First-principles data

| Crystal | Symmetry | System | Functional | Remark | Result |
|---|---|---|---|---|---|
| IrPd2 | #65 | - | PBE | - | density of electronic states g(E) within roughly 0.2 eV on either side of the Fermi level 1.548 states/eV per atom |
| ordered Hf0.5Zr0.5N(11-20) surface | #187 | t_film = 6.3 Å | PBE | - | density of electronic states g(E) within roughly 0.2 eV on either side of the Fermi level 0.552 states/eV per atom |
| RuAl2Co | Fm-3m | (110) surface, 6.2 Å film | PBEsol | - | density of electronic states g(E) within roughly 0.2 eV on either side of the Fermi level 1.074 states/eV per atom |
| InSn | - | (010)-cut slab, ~10 Å thick ({110} of the parent cubic lattice) | PBE | doubtful | density of electronic states g(E) within roughly 0.2 eV on either side of the Fermi level 0.463 states/eV per atom |
| B8CrMn | #12 | - | PBEsol | - | density of electronic states g(E) within roughly 0.2 eV on either side of the Fermi level 0.165 states/eV per atom |
| MgSn | - | (100) film, about 11 Å thick (on the ordered crystal's own axes), with Ca for the outermost Mg | PBE+SOC | doubtful | density of electronic states g(E) within roughly 0.2 eV on either side of the Fermi level 0.489 states/eV per atom |
| MgW | Cmmm | (100) surface, 11.8 Å film | LDA | - | density of electronic states g(E) within roughly 0.2 eV on either side of the Fermi level 0.774 states/eV per atom |
| copper | #225 | - | WC | - | density of electronic states g(E) within roughly 0.2 eV on either side of the Fermi level 0.295 states/eV per atom; average v_F 11.02 10⁵ m/s |
| ordered W0.5Mo0.5Si2(100) surface | #65 | t_film = 9.0 Å | rSCAN | - | density of electronic states g(E) within roughly 0.2 eV on either side of the Fermi level 0.421 states/eV per atom |
| CoNi2Si6(10-10) surface | #164 | t_film = 6.5 Å | PBEsol | - | density of electronic states g(E) within roughly 0.2 eV on either side of the Fermi level 0.518 states/eV per atom |
| awaruite (FeNi3) | - | (111) surface plane, t_film = 6.1 Å | vdW-DF-C09 | - | density of electronic states g(E) within roughly 0.2 eV on either side of the Fermi level 0.959 states/eV per atom; spin polarization near the Fermi level -67.95 %; largest single-site spin moment (m_max) 2.949 Bohr magnetons |
| ordered Zr0.5Ti0.5N(110) surface | #123 | t_film = 4.4 Å | PBEsol | - | density of electronic states g(E) within roughly 0.2 eV on either side of the Fermi level 0.446 states/eV per atom |